Within r2SCAN with the coupling to phonons, orthorhombic Y3S4 in Cmmm is found to have a r2SCAN electronic specific heat coefficient γ, including any spin-orbit correction of 4.78 mJ/(mol K²). cubic NiCu7 in Fm-3m was studied in r2SCAN with the coupling to phonons, where its r2SCAN electronic specific heat coefficient γ, including any spin-orbit correction equals 6.08 mJ/(mol K²). tetragonal La5SbTe4 in I4/mmm was studied in Eliashberg theory (on r2SCAN's linear response, with PBEsol's spin-orbit correction), where its r2SCAN electronic specific heat coefficient γ, including any spin-orbit correction equals 18.94 mJ/(mol K²), its anisotropic Migdal–Eliashberg critical temperature T_c (r²SCAN, SOC-corrected where applicable) equals 0.0 K, its electron-phonon coupling constant equals 0.36, its superconducting T_c within the isotropic approximation to Eliashberg theory equals 0.0 K, its r2SCAN λ⟨ω²⟩ with spin-orbit correction where applied equals 43 meV² and its logarithmic average phonon frequency ω_log in r2SCAN, including any spin-orbit correction equals 9.6 meV. Within r2SCAN with the coupling to phonons, orthorhombic ScZr2N3 in Immm is found to have a r2SCAN electronic specific heat coefficient γ, including any spin-orbit correction of 5.38 mJ/(mol K²). rhombohedral Ti8C2N3 in R-3m (spin-orbit: if heavy) was studied in r2SCAN with the coupling to phonons, where its r2SCAN electronic specific heat coefficient γ, including any spin-orbit correction equals 19.34 mJ/(mol K²). orthorhombic TaNiPt2 in Pmmn was studied in Eliashberg theory (on r2SCAN's linear response, with PBEsol's spin-orbit correction), where its r2SCAN electronic specific heat coefficient γ, including any spin-orbit correction equals 5.89 mJ/(mol K²), its anisotropic Migdal–Eliashberg critical temperature T_c (r²SCAN, SOC-corrected where applicable) equals 0.0 K, its electron-phonon coupling constant equals 0.272, its T_c (iso. Eliashberg, r2SCAN, incl. any SOC correction) equals 0.0 K, its r2SCAN λ⟨ω²⟩ with spin-orbit correction where applied equals 81 meV² and its logarithmic average phonon frequency ω_log equals 15.2 meV. Within Eliashberg theory (on r2SCAN's linear response, with PBEsol's spin-orbit correction), orthorhombic HfZrB4 in Pmmm is found to have a r2SCAN electronic specific heat coefficient γ, including any spin-orbit correction of 1.41 mJ/(mol K²), an anisotropic Migdal–Eliashberg critical temperature T_c (r²SCAN, SOC-corrected where applicable) of 0.0 K, an electron-phonon coupling constant of 0.13, a superconducting T_c within the isotropic approximation to Eliashberg theory of 0.0 K, a r2SCAN λ⟨ω²⟩ with spin-orbit correction where applied of 415 meV² and a logarithmic average phonon frequency ω_log in r2SCAN, including any spin-orbit correction of 41.8 meV. orthorhombic Y3GaSe2 in Immm was studied in r2SCAN with the coupling to phonons, where its r2SCAN electronic specific heat coefficient γ, including any spin-orbit correction equals 3.07 mJ/(mol K²). Within Eliashberg theory (on r2SCAN's linear response, with PBEsol's spin-orbit correction), orthorhombic HfTiSi4 in Amm2 is found to have a r2SCAN electronic specific heat coefficient γ, including any spin-orbit correction of 3.00 mJ/(mol K²), an anisotropic Migdal–Eliashberg critical temperature T_c (r²SCAN, SOC-corrected where applicable) of 0.0 K, an electron-phonon coupling constant of 0.17, a superconducting T_c within the isotropic approximation to Eliashberg theory of 0.0 K, a r2SCAN λ⟨ω²⟩ with spin-orbit correction where applied of 194 meV² and a logarithmic average phonon frequency ω_log in r2SCAN, including any spin-orbit correction of 28.8 meV. Y4AlSe3 in Pm-3m was studied in r2SCAN with the coupling to phonons, where its r2SCAN electronic specific heat coefficient γ, including any spin-orbit correction equals 5.84 mJ/(mol K²). Within r2SCAN with the coupling to phonons, hexagonal YZrB4 in P6/mmm is found to have a r2SCAN electronic specific heat coefficient γ, including any spin-orbit correction of 4.09 mJ/(mol K²). tetragonal LaMg6Sn2 in P4/mmm was studied in Eliashberg theory (on r2SCAN's linear response, with PBEsol's spin-orbit correction), where its r2SCAN electronic specific heat coefficient γ, including any spin-orbit correction equals 10.09 mJ/(mol K²), its anisotropic Migdal–Eliashberg critical temperature T_c (r²SCAN, SOC-corrected where applicable) equals 0.0 K, its EPC constant λ (r2SCAN, SOC-corrected where applicable) equals 0.31, its T_c (iso. Eliashberg, r2SCAN, incl. any SOC correction) equals 0.0 K, its λ × mean-squared phonon energy equals 90.7 meV² and its logarithmic average phonon frequency ω_log in r2SCAN, including any spin-orbit correction equals 12.9 meV. Within r2SCAN with the coupling to phonons, CoIn3 in P42/mnm is found to have a r2SCAN electronic specific heat coefficient γ, including any spin-orbit correction of 2.50 mJ/(mol K²). Within r2SCAN with the coupling to phonons, ScTi2N2 in Immm is found to have a r2SCAN electronic specific heat coefficient γ, including any spin-orbit correction of 10.02 mJ/(mol K²). Within Eliashberg theory (on r2SCAN's linear response, with PBEsol's spin-orbit correction), cubic Laves phase TaBe2 is found to have a r2SCAN electronic specific heat coefficient γ, including any spin-orbit correction of 3.68 mJ/(mol K²), an anisotropic Migdal–Eliashberg critical temperature T_c (r²SCAN, SOC-corrected where applicable) of 0.0 K, an electron-phonon coupling constant of 0.30, a superconducting T_c within the isotropic approximation to Eliashberg theory of 0.0 K, a r2SCAN λ⟨ω²⟩ with spin-orbit correction where applied of 385 meV² and a logarithmic average phonon frequency ω_log in r2SCAN, including any spin-orbit correction of 23.4 meV. rhombohedral distrontium nitride (Sr2N) in R-3m was studied in r2SCAN with the coupling to phonons, where its r2SCAN electronic specific heat coefficient γ, including any spin-orbit correction equals 2.20 mJ/(mol K²).